DFT results

formula; space group; functional; bulk modulus [GPa]
Zr3Pd4Si4; Immm; DFT-r2SCAN; 174
Sm3NiSi2; Pnma; DFT-PBEsol; 76
EuMnSbF; P4/nmm; DFT-r2SCAN; 50
K2HgSnSe4; I-42m; r2SCAN+rVV10; 26